Calculated properties

- Li4Tl2CSe in R-3m: PBE formation enthalpy 0.04 eV per atom